interstitial S at an asymmetric Σ75 (3 -4 0)/(2 -11 10) GB in fcc Cu, 52.2°, site at rank 9 of 62 in descending stability according to a machine-learned interatomic potential, solute atoms per area 1.04 nm⁻² / DFT-PBEsol (remark: not checked against measurements; the solute changed the boundary's structure) / segregation energy from its most stable site in bulk Cu (negative if bound) -0.73 eV